According to PBEsol ΔSCF on r2SCAN+rVV10 geometries, a C atom (in a molecule with no bond to the surface; bonded to 2 C and Si) of intact adsorbed SiPh(OMe)3 on α-cristobalite SiO₂(101) with OSiMe3 and OH coverages of 2.4 and 2.4 nm⁻² (0.61 nm⁻² coverage) (remark: not checked against measurements; one of several forms of this termination) has a core-level C 1s binding-energy shift (relative to C bonded to 2 C and Si in gaseous SiPh(OMe)3) of -0.26 eV.
According to PBEsol ΔSCF on r2SCAN+rVV10 geometries, a C atom (in C9H24NO3Si, which has no bond to the surface; bonded to 2 H, O and C; 4.1 Å above the adsorbate-free surface's top heavy atom; one of 2 alike) of reacted (3-aminopropyl)triethoxysilane (turned into C9H24NO3Si (with H from the slab, with no bond to the surface)) on Ru(0001) with 1 ML of H in fcc sites (0.63 nm⁻² coverage) (remark: not checked against measurements; other products may be lower; the hole is probably overscreened in this small cell) has a core-level C 1s binding-energy shift (relative to C bonded to 2 H, O and C in gaseous APTES, after adding the adsorbate-free surface's work function) of 0.25 eV.
According to PBEsol ΔSCF on r2SCAN+rVV10 geometries, a C atom (bonded to 3 H and C; one of 2 alike) of intact adsorbed ZnEt2 on hydroxylated monoclinic ZrO2(-111), with 4.5 bridging OH per nm² (coverage 0.75 per nm²) (remark: not checked against measurements; a bond of the surface opens) has a carbon 1s binding-energy shift relative to gas-phase Zn(C2H5)2 C bonded to 3 H and C of -1.43 eV.
At the RPBE ΔSCF on r2SCAN+rVV10 geometries level, a C atom (bonded to 3 H and C) of intact adsorbed acetic acid on bare Pd(111) (coverage 0.95 per nm²) (remark: not checked against measurements; the hole is probably overscreened in this small cell; a charge-transfer final state, so the main line may lie higher) shows a C 1s binding energy shift with respect to C bound to 3 H and another C in gaseous AcOH (adsorbate-free surface's work function added) of -0.67 eV.
According to all-electron r2SCAN ΔSCF on r2SCAN+rVV10 geometries, a C atom (bonded to H and 2 C; one of 6 alike) of gaseous benzene (C6H6) (isolated molecule) has a ΔBE(C 1s) vs. gas-phase CH₄ (reference C bonded to 4 H) of -0.54 eV.
At the PBEsol ΔSCF on r2SCAN+rVV10 geometries level, a C atom (in C4H9O; bonded to O and 3 C) of reacted Hf(OtBu)4 (split into C12H27HfO3 (on O) and C4H9O (on Mo)) on Mo(110) slab with a p(2×1) array of O adatoms in threefold-coordinated hollows (½ monolayer) (0.55 nm⁻² coverage) (remark: not checked against measurements; other products may be lower) shows a core-level C 1s binding-energy shift (relative to C bonded to O and 3 C in gaseous Hf(OtBu)4, after adding the adsorbate-free surface's work function) of -0.61 eV.
According to RPBE ΔSCF on r2SCAN+rVV10 geometries, a C atom (in C3NiO3; bonded to O and Ni, and to Ir of the surface; one of 2 alike) of the adsorbed product of the step Ni(CO)4 → Ni(CO)3* + CO* on bare Ir(111) (coverage 0.98 per nm²) (remark: not checked against measurements; the product may have lower forms) has a C 1s BE shift (adsorbate-free surface WF added, ref. C bound to O and Ni in Ni(CO)₄ gas) of -2.60 eV.
According to HSE06 ΔSCF on r2SCAN+rVV10 geometries, a C atom (in C4H10AlO; bonded to H, O and 2 C) of the adsorbed product of the step O-H* + AlMe2(OiPr) → O-AlMe(OiPr)* + CH4 on hydroxylated wurtzite ZnO(0001), with 5.6 bridging OH per nm² (coverage 0.92 per nm²) (remark: not checked against measurements; the slab has an unscreened polarization field; the product may have lower forms) has a chemical shift of the C 1s binding energy against C with H, O and 2 C neighbours in a free dimethylaluminium isopropoxide (DMAI) molecule of -2.08 eV.
According to PBEsol ΔSCF on r2SCAN+rVV10 geometries, a C atom (bonded to 3 H and N; one of 8 alike) of intact adsorbed Zr(NMe2)4 on clean Ge(100)-p(2×2) surface with asymmetric dimers (0.78 nm⁻² coverage) (remark: not checked against measurements) has a C 1s CLS relative to gas-phase Zr(NMe2)4 reference (C bonded to 3 H and N, mean over 8 atoms) of -0.49 eV.
At the HSE06 ΔSCF on r2SCAN+rVV10 geometries level, a C atom (in C2H8AlN2; bonded to 3 H and C) of the adsorbed product of the step N-AlEt2* + N2H4 → N-AlEt(NHNH2)* + C2H6 (earlier: AlEt3 monomer binds at N-H and loses Et as C2H6) on AlN(101̄0) slab with each top Al terminated by a single NH₂ and each top N by a single H (1.08 nm⁻² coverage) (remark: not checked against measurements; the product may have lower forms) shows an E_B(C 1s) − E_B(C 1s of C bonded to 3 H and C in gaseous AlEt3) of -1.41 eV.
At the r2SCAN ΔSCF on r2SCAN+rVV10 geometries level, a C atom (bonded to 2 O and C) of intact adsorbed EtCOOH on pristine (101) facet of anatase TiO₂ (0.86 nm⁻² coverage) (remark: not checked against measurements; less sure, as electrons probably drifted into a level that the hole pulls down) shows a C 1s binding energy shift referenced to gas-phase C2H5COOH (C bonded to 2 O and C) of -0.22 eV and a final-state (screening) part of the C 1s shift (relative to C bonded to 2 O and C in gaseous EtCOOH) of -1.73 eV.
According to r2SCAN ΔSCF on HSE06 geometries, an added C atom (bonded to 3 C at 1.55 to 1.57 Å; 2.3 Å into the 4H-SiC from the interface) at C on Si's site (charge -1; spin moment 1 μB; 2.3 Å into the 4H-SiC from the interface) in a stack of SiO₂/4H-SiC(11̄00) interface (remark: atoms' shifts narrowly missed their lab check; one small model of the interface; the mean of any spin-split line; includes a move of the unpaired electrons, which photoemission may not show) has a ΔBE(C 1s) vs. the interior average of defect-free 4H-SiC of 1.47 eV.
According to HSE06 ΔSCF on r2SCAN+rVV10 geometries, a C atom (bonded to 3 C and Pt) of intact adsorbed Pt(MeCp)Me3 on non-crystalline Al₂O₃ carrying 7.2 fluorine atoms per nm² of surface (0.90 nm⁻² coverage) (remark: not checked against measurements; one small patch, and a learned potential made the glass; the surface is metastable, as it has a lower form) has a core-level C 1s binding-energy shift (relative to C bonded to 3 C and Pt in gaseous Pt(MeCp)Me3) of 0.81 eV.
According to HSE06 ΔSCF on r2SCAN geometries, the point defect Cu(Si) in 4H-SiC (4H polytype, charge -3, on the Si site with 4 C at 1.89 to 1.90 Å, atom: C with 3 Si at 1.80 Å and 1 Cu at 2.04 Å, 2.0 Å from the defect) (remark: such values missed their lab check) has a C 1s binding energy shift with respect to the corresponding site in the pristine bulk of -2.49 eV and a C 1s binding energy minus its site-averaged value in the defect-free lattice of -2.46 eV.
According to HSE06 ΔSCF on r2SCAN+rVV10 geometries, a C atom (bonded to 3 H and Si; one of 5 alike) of intact adsorbed SiMe3(NHSiMe3) on bare (001) surface of monoclinic HfO₂ (0.95 nm⁻² coverage) (remark: not checked against measurements; the surface is metastable, as it has a lower form; at best metastable, as a reacted form is lower; a bond of the surface opens) has a core-level C 1s binding-energy shift (relative to C bonded to 3 H and Si in gaseous SiMe3(NHSiMe3)) of 0.01 eV.
At the PBEsol ΔSCF on r2SCAN+rVV10 geometries level, a C atom (in C9H17N2Zr; bonded to H, 2 C and Zr; one of 5 alike) of the adsorbed product of the step ZrCp(NMe2)3 → Zr(C5H5)(NMe2)2* + NMe2* on bare TiN(100) (coverage 0.86 per nm²) (remark: not checked against measurements; the program warned about the relaxation's electronic state; the product may have lower forms) shows a core-level C 1s binding-energy shift (relative to C bonded to H, 2 C and Zr in gaseous ZrCp(NMe2)3, after adding the adsorbate-free surface's work function) of -1.77 eV.